DFT results

| crystal | symmetry | method | result |
|---|---|---|---|
| tetragonal Pt9Pd2Sb | #123 | r²SCAN | reflectivity at 450 nm 63 %; reflectivity at 550 nm 67 %; reflectivity at 633 nm 70 %; reflectivity at 650 nm 71 % |
| monoclinic Ce3Ba2Se8 | #12 | r2SCAN+rVV10 | zz component of the Ba electric-field-gradient tensor in its principal axis system -4.16 ×10²¹ V/m²; EFG asymmetry (Ba) 0.11; Ba quadrupolar coupling constant C_Q (absolute value) 23.7 MHz; highest ν_NQR(Ba) 11.9 MHz |
| rhombohedral Pb2AgTlCl6 | #146 | r2SCAN+rVV10 | occupied Pb 6s band center relative to the valence band maximum -6.25 eV; number of 6p electrons per lead atom in filled states 1.2; number of 3p electrons per chlorine atom in filled states 5.5; occupied Cl 3p band center relative to the valence band maximum -2.21 eV |
| orthorhombic Al6Ni5Cr | #65 | r²SCAN | net spin moment 0.00 Bohr magnetons per atom |
| orthorhombic Ag3LaSr2 | #65 | r²SCAN | hyperbolic bandwidth 0.00 eV; interband ε_2 averaged over 800–2500 nm 23 |
| monoclinic Ir4Rh3Fe2 | #12 | r²SCAN | number of 3d electrons per iron atom in filled states 6.5; centroid of the occupied Fe 3d PDOS (E_F = 0) -3.59 eV; number of 4d electrons per rhodium atom in filled states 8.2; centroid of the occupied Rh 4d PDOS (E_F = 0) -3.17 eV; number of 5d electrons per iridium atom in filled states 7.9; centroid of the occupied Ir 5d PDOS (E_F = 0) -3.73 eV |
| tetragonal FeVNb2 | #123 | r²SCAN | resistivity–mean free path product along the worst axis 9.50 ×10⁻¹⁶ Ω m²; spin polarization P of the electric current -13 % |
| orthorhombic PtNi2Cs2Se4 | #69 | r2SCAN+rVV10 | Ni–Se nearest-neighbor distance 2.33 angstrom; Pt–Se nearest-neighbor distance 2.47 angstrom; Cs–Se nearest-neighbor distance 3.67 angstrom |
| tetragonal CuSr2O4 | #139 | r²SCAN | unscreened plasma frequency 3.35 eV; v_F,rms 5.94 ×10⁵ m/s; ρλ 27.0 ×10⁻¹⁶ Ω m²; minimum plasma energy ħω_p 0.62 eV; largest intraband plasma frequency 4.08 eV; product of bulk resistivity and mean free path (ρ_0λ) along the optimal axis 18.4 ×10⁻¹⁶ Ω m² |
| orthorhombic MoYB4 | #55 | r²SCAN | 11 component of the elastic stiffness tensor in Voigt notation 493 GPa; 12 component of the elastic stiffness tensor in Voigt notation 84.5 GPa; 13 component of the elastic stiffness tensor in Voigt notation 99.1 GPa; 22 component of the elastic stiffness tensor in Voigt notation 488 GPa; 23 component of the elastic stiffness tensor in Voigt notation 108 GPa; 33 component of the elastic stiffness tensor in Voigt notation 425 GPa |
| SrAu2Al | Pnma | r²SCAN | formation enthalpy -0.71 eV atom⁻¹ |
| triclinic C16H22Br2N2 | #2 | r2SCAN+rVV10 | E_hull 158 meV/atom; cohesive energy 4.58 eV atom⁻¹; volumetric mass density 1.70 g/cm^3 |